Computed values

amorphous phase of In-Ga-Zn-O with 1:1:2 cation stoichiometry, O atom (neighbours Ga at 1.80 Å (which has 4 O), Zn at 1.96 Å (4 O), Zn at 1.96 Å (4 O)), defect-free, melt-quenched sample 2 / DFT-r2SCAN (remark: not checked against measurements; a learned potential made the glass) / O 1s XPS binding energy shift (initial-state approximation) referenced to the mean of all O sites in the defect-free film: -0.12 eV
clean rutile SnO<sub>2</sub>(110) surface, surface O atom (bonded to 2 Sn, and to Mo of the adsorbate; 0.1 Å below the adsorbate-free surface's top heavy atom) beside the adsorbed product of the step MoO2Cl2 → MoO2Cl* + Cl*, coverage 0.78 × 10¹⁴ cm⁻² / HSE06 ΔSCF on r2SCAN+rVV10 geometries (remark: its lab check passed, but had no case like this; the product may have lower forms) / O 1s binding energy (referenced to the vacuum level of the adsorbate-free surface, calibrated to one measured line): 537.31 eV / oxygen 1s core-electron binding energy shift (ΔCEBE) from the same level in the substrate: 0.31 eV
a-SiO<sub>2</sub> surface at a coverage of 4.1 OH/nm², band of the bend of OH bonded to Si (mixed with the Si-O stretch of OH bonded to Si; motion of the slab's own bonds; the 3rd highest in wavenumber of 3 such; one mode per cell) at the reacting site before the step O-H* + Si(nPr)(OMe)3 → O-Si(nPr)(OMe)2* + MeOH, cell area 1.5 nm² / DFT-PBEsol (remark: not checked against measurements; one small patch, and a learned potential made the glass; less sure, as it couples to atoms that were held) / infrared intensity I<sub>⊥</sub> (per cell, field perpendicular to the surface plane): 23 km/mol
electron-impact fragmentation of NHCl gas into the cation NH⁺ and the atomic anion Cl⁻ / PBE0-D3(BJ)//ωB97X-D3(BJ) (remark: not checked against measurements; a ground state's spin is unsure) / thermochemical onset at 0 K: 12.93 eV
one Bi atom on free-standing monolayer h-BN with a six-atom hole (one ring) whose 6 rim atoms each carry one H / HSE06+rVV10 on r2SCAN+rVV10 geometries (remark: not checked against measurements; assumes that the spin changes freely) / activation energy for penetration of the sheet from the site where it lands: 2.05 eV
gaseous PO2(OH), name: hydroxodioxophosphorus / binary-encounter-Bethe (BEB) theory on Hartree-Fock orbitals with an ωB97M-V threshold (remark: not checked against measurements) / σ<sub>ion</sub> (total, electron impact, 200 eV): 5.69 Å² / σ<sub>ion</sub> (total, electron impact, 500 eV): 3.59 Å² / σ<sub>ion</sub> (total, electron impact, 1000 eV): 2.24 Å²
one Ca adatom on free-standing monolayer h-BN with a four-atom hole (one N and its three neighbours) whose 6 rim atoms are replaced by O / RPBE on r2SCAN+rVV10 geometries (remark: the same calculation in r2SCAN+rVV10 missed its lab check) / E<sub>b</sub> at the lowest-energy site, relative to the free atom (positive = bound): 0.45 eV / most favourable site energy, adatom on the perfect sheet taken as zero: -0.55 eV
Al(CH<sub>3</sub>)<sub>3</sub>Cl(a) → Al(CH<sub>3</sub>)<sub>3</sub>(a) + Cl(a) on the Al-terminated (110) face of Al<sub>3</sub>Ti / rev-vdW-DF2 (remark: this method missed its lab check; only an estimate, as no saddle converged) / activation energy from the adsorbed reactant: 0.27 eV
otherwise clean Si0.5Ge0.5(001)-2×1, strained to the lattice of Si (−2.0%), reaction SiCl2* → SiCl* + Cl* (decomposition of an adsorbed fragment; the group's Cl moves to a surface Ge atom that is bonded to its site) bridging neighbouring atoms of two dimers in one row (Si and Si), 2.36 nm² cell / r2SCAN+rVV10 (remark: one random arrangement of the alloy; the reference surface relaxed to a lower form) / ΔE<sub>ZPE</sub> of activation: -0.02 eV / zero-point vibrational contribution to the energy of reaction: -0.01 eV
Ni(dmap) adsorbed on Ni-terminated δ-Ni2Si(100) (axes b < a < c), dmap: 1-dimethylamino-2-propoxide / rev-vdW-DF2 (remark: this method missed its lab check) / formation energy (reference states: Ni(s), CH<sub>4</sub>(g), H<sub>2</sub>O(g), NH<sub>3</sub>(g), H<sub>2</sub>(g)): 2.76 eV
gas-phase dissociation Mo(O2CH)3⁻ → Mo(O2CH)2⁻ (rearranged) + O2CH / ωB97M-V//ωB97X-D3(BJ) (remark: not checked against measurements; a ground state's spin is unsure) / fragmentation energy at 0 K: 4.81 eV
the gas-phase ion-pair formation e⁻ + SnMe(OH)2 → SnMe(OH)⁺ + OH⁻ + e⁻ / B2GP-PLYP-D3(BJ)//ωB97X-D3(BJ) (remark: not checked against measurements) / thermochemical onset at 0 K: 8.84 eV